DFT results

paired Y_Zr and V_O at the 180° DW on (010) in o-ZrO2 (Pca2_1) (sign change of the tetragonal order parameter at a locally Pbca wall, polar sheets in register, charge +1 defect at (x, y, z) = (0, 0, 0) and (-0.25, -0.25, 0.25) of the nonpolar parent cell, 3-fold O site, one such defect every 54 Å² of wall) was studied in HSE06 on r2SCAN+rVV10 geometries (remark: not checked against measurements; uncorrected for its images' field, which can attract the wall; the defect changes its form as the wall passes), where its size of its energy difference between the two domains equals 0.002 eV.